Simulation summary

Formula  Method  Remark  Nearest-neighbour distance from adsorbate Mo to surface Mo [Å]  Shortest Cl–Mo bond length between adsorbate and surface [Å]  Shortest O–Mo bond length between adsorbate and surface [Å]  Maximum Mo–Cl bond distance in the adsorbate [Å]  Mo-O bond length of the adsorbed species [Å]
MoOCl3(ads) on Mo(110)  rev-vdW-DF2  some starts fell apart, so it may be short-lived  2.43  2.62  2.10  2.58  2.16